monolayer Cl-terminated Si(111) (one Cl per top Si atom) after uptake of a further 10.4 Cl atoms per nm², removal of one surface atom as SiCl2(g), 1.15 nm² cell by RPBE//r²SCAN+rVV10 (remark: not checked against measurements; a rebuilt layer, which a real surface needn't reach; an upper bound) -> removal energy (at the easiest site found, with any ligands taken from the surface) 2.15 eV